{"formula": "a-InGaO (In:Ga = 1:2)", "case": "O atom (bonded to 1 In and 2 Ga at 1.83 to 2.09 Å) (the 3rd highest in coupling of 3 such), pristine, quenched model 6", "xc": "r²SCAN with semicore states", "remark": "such values missed their lab check; a learned potential made the glass", "quadrupole coupling C_Q of ¹⁷O [MHz]": 5.23}
{"formula": "amorphous In-Ga-Zn-O (In:Ga:Zn = 2:3:1)", "case": "O atom (bonded to 2 In and 1 Ga at 1.84 to 2.12 Å), pristine, quenched model 7", "xc": "r²SCAN with semicore states", "remark": "such values missed their lab check; a learned potential made the glass", "quadrupole coupling C_Q of ¹⁷O [MHz]": 4.82}
{"formula": "amorphous In-Ga oxide (In:Ga = 2:1)", "case": "O atom (bonded to 1 In and 2 Ga; 2.73 Å from the defect) at an O vacancy (charge +2; the missing O was bonded to 2 In and 2 Ga; nearest metals Ga at 2.3 Å, Ga at 2.3 Å, In at 2.4 Å, In at 2.4 Å and In at 3.6 Å)", "xc": "HSE06 on r²SCAN geometries", "remark": "such values missed their lab check; a learned potential made the glass", "quadrupole coupling C_Q of ¹⁷O [MHz]": 4.67}
{"formula": "a-InZnO (In:Zn = 5:1)", "case": "O atom (bonded to 3 In; 2.41 Å from the defect) at interstitial H (charge -1; as a hydroxyl; nearest metals In at 2.6 Å, In at 3.0 Å, In at 3.0 Å, In at 3.3 Å and In at 3.3 Å)", "xc": "HSE06 on r²SCAN geometries", "remark": "such values missed their lab check; a learned potential made the glass; the structure isn't a minimum in HSE06; it may ionize in a larger cell; metals trap two of the electrons, and in HSE06 such forms are almost never as stable as charge +1; includes a lasting rearrangement of the glass", "quadrupole coupling C_Q of ¹⁷O [MHz]": 4.00}